Simulation summary

Formula; System; Method; Remark; Segregation energy relative to an interstitial site in bulk IrAl (negative = favourable) [eV]
interstitial C at the coincidence interface of IrAl(110) with O-terminated α-quartz SiO2(0001); most stable interstitial site, one solute atom per 1.27 nm², matched at 10:6 surface cells, rotated by 0°, SiO2 strained by 1.4% and -0.6%; r²SCAN; "not checked against measurements; an idealized interface, with no sites tried inside the SiO2; the partner has distorted; the host has moments that may be an artifact"; -4.97